Crystal	Case	Theory	Remark	Loss of infrared intensity per cell, expressed as that of a single line of equal height [km/mol]
OH-terminated amorphous SiO₂ (4.1 OH nm⁻²)	loss peak (mostly the bend of OH bonded to Si) in the infrared difference spectrum (after less before, reacting groups only, field normal to the surface, 20 cm-1 line width) of the step O-SiHCl2* + H2O → O-SiHCl(OH)* + HCl (earlier: SiHCl3 binds at O-H and loses Cl as HCl), 1.5 nm² supercell	r²SCAN+rVV10	not checked against measurements; one small patch, and a learned potential made the glass; the product may have lower forms	96
NH₂/NH-terminated amorphous Si₃N₄ (4.3 NH₂/nm², 4.3 NH/nm²)	loss peak (mostly the antisymmetric N-H stretch of weakly hydrogen-bonded NH2 bonded to Si) in the infrared difference spectrum (after less before, reacting groups only, field normal to the surface, 20 cm-1 line width) of the step N-H* + SiMe3(NMe2) → N-SiMe3* + HNMe2, 1.2 nm² supercell	r²SCAN+rVV10	not checked against measurements; one small patch, and a learned potential made the glass; the product may have lower forms	2.4